We ran PBEsol on Ca$_{2}$Zn$_{2}$Al [Immm, #71] and found that its lowest q = 0 optical phonon frequency ν$_{opt}$ (minus sign if imaginary) is 97.14 cm-1.

When Ag2ZnPbS2Te2 [Fmm2] is calculated with r2SCAN, the N(E) within ~0.2 eV of E$_{F}$ is 0.286 states/eV per atom.

When CuGaO2 [Pna21] is calculated with PBEsol, the lowest q = 0 optical phonon frequency ν$_{opt}$ (minus sign if imaginary) is 60.48 cm-1.

When Nb$_{4}$Rh [I4/m, #87] is calculated with vdW-DF-cx (remark: without LO-TO splitting), the ω$_{max}$(Γ) is 255 cm-1.

When GaBP2 [P3m1] (+2.4% biaxial strain in the (10-10) plane) is calculated with HSE06, the calculated E$_{g}$ (direct) is 1.680 eV.

We ran r2SCAN on PbSi$_{7}$C$_{8}$ [P$\bar{4}$m2, #115] (remark: doubtful) and found that its m$_{h}$* (harmonic average over directions) is 0.798 m₀.

We ran PET-MAD-S 1.6 (machine-learned potential) on BaCu$_{2}$Si [P6$_{3}$/mmc, #194] and found that its bulk modulus B$_{0}$ is 68 GPa.

When PdPt3Ag2S6 [C2/m] is calculated with PBEsol, the volume is 18 Å^3/atom.

When ordered Mg$_{0.5}$Cd$_{0.25}$Hg$_{0.25}$Te [Pm, #6] is calculated with DD-r2SCANH, the calculated E$_{g}$ (direct) is 1.824 eV.

We ran LDA on AgIn$_{2}$PSe$_{2}$ [I$\bar{4}$m2, #119] and found that its volume is 26 Å^3/atom.

When CaMg$_{7}$O$_{8}$ [P3m1, #156] is calculated with PBEsol, the lowest q = 0 optical phonon frequency ν$_{opt}$ (minus sign if imaginary) is 122.9 cm-1, the orientationally averaged electronic relative permittivity ε$_{r}$,∞ is 3.142, the directionally averaged long-wavelength refractive index is 1.773 and the optical anisotropy Δn (n$_{e}$ − n$_{o}$) is 0.025.

We ran r2SCAN on K$_{4}$ZnBi$_{2}$ [R$\bar{3}$m, #166] and found that its formation energy is -0.5 eV atom⁻¹.

We ran PBEsol on CoCu$_{2}$In$_{2}$ [P3m1, #156] (at 4 GPa) and found that its relative volume change is -3.218 %.

We ran rev-vdW-DF2 on 3R-molybdenum(IV) selenide [R3m, #160] (+1.5% [11$\bar{2}$0] uniaxial strain, lateral dimensions fixed) and found that its E$_{strained}$ − E$_{unstrained}$ is 2.253 meV atom⁻¹ and its stress along the uniaxial loading direction (positive for tension) is 2.488 GPa.

We ran PBEsol+SOC on Gd$_{3}$ScO [Pm$\bar{3}$m, #221] (ε$_{biax}$ = -1.2% in the (001) plane) (remark: not the ground state) and found that its net magnetization is 4.3 Bohr magnetons per atom.

When Sc$_{2}$Ge$_{2}$S$_{7}$ [C2/m, #12] is calculated with PBEsol, the volume is 23 Å^3/atom.

We ran PBEsol on Hf$_{2}$ZrIr$_{6}$Pt$_{3}$ [C2/m, #12] (ε$_{biax}$ = +1.5% in the (001) plane) and found that its lowest q = 0 optical phonon frequency ν$_{opt}$ (minus sign if imaginary) is 88.27 cm-1.

We ran rVV10 on monoclinic silicon monoarsenide and found that its volume is 23 Å^3/atom.

We ran PET-MAD-S 1.6 (machine-learned potential) on KLaSTe [R3m, #160] and found that its arithmetic mean of the Voigt and Reuss shear moduli is 19.86 GPa, its polycrystalline Young's modulus (Hill) is 49.38 GPa, its single-crystal elastic constant C11 is 65.05 GPa, its single-crystal elastic constant C12 is 19.51 GPa, its single-crystal elastic constant C13 is 19.33 GPa and its single-crystal elastic constant C33 is 45.86 GPa.

We ran PBEsol on V2Ir3Al [P4/mmm] and found that its formation energy is -0.6 eV atom⁻¹.

We ran vdW-DF3-opt2 on BaAg$_{2}$Al [R$\bar{3}$m, #166] and found that its formation energy is -0.3 eV atom⁻¹.

We ran HSE06@PBE on RbAsH2 [Imm2] and found that its calculated VBM–CBM gap is 2.3 eV.

We ran PET-OMAD-S (machine-learned potential) on InNa<sub>2</sub>AsI<sub>6</sub> [R3] (remark: without LO-TO splitting) and found that its ω$_{max}$(Γ) is 154 cm-1.

We ran PBEsol on Y$_{2}$CoRu$_{3}$P$_{4}$ [C222, #21] and found that its formation energy is -1.1 eV atom⁻¹.

When ordered Sn$_{0.5}$Ge$_{2}$Si$_{0.5}$N$_{4}$ [R3m, #160] is calculated with HSE06, the calculated VBM–CBM gap is 2.8 eV.

When Zn4HgSTe4 [R3m] is calculated with HSE12, the volume is 28 Å^3/atom.

When HfZrTiTe$_{3}$S$_{3}$ [P1, #1] is calculated with r2SCAN+D3(BJ), the volumetric mass density is 5.580 g/cm³, the mean nearest-neighbour distance is 2.579 Å, the lattice parameter along the a axis is 6.466 Å, the b lattice parameter is 6.472 Å, the cell length c is 6.533 Å and the average bond length from S to its 3 closest atoms is 2.503 Å.

When PbHg$_{3}$Te$_{4}$ [P$\bar{4}$3m, #215] is calculated with AM05, the formation energy is -0.1 eV atom⁻¹.

We ran r2SCAN on ZrNb4 [R-3m] (remark: without LO-TO splitting) and found that its ω$_{max}$(Γ) is 178 cm-1.

We ran r2SCAN+rVV10 on Ru3Rh2Ag [P3m1] and found that its calculated VBM–CBM gap is 0.0 eV.

We ran HSE03 on full-Heusler FeCo$_{2}$Ga (+2.4% (001) biaxial strain, out-of-plane dimension fixed) (remark: without LO-TO splitting) and found that its ω$_{max}$(Γ) is 246 cm-1.

We ran HSEsol on Nb3Mo3RuIr [Pmm2] and found that its N(E) within ~0.2 eV of E$_{F}$ is 0.727 states/eV per atom.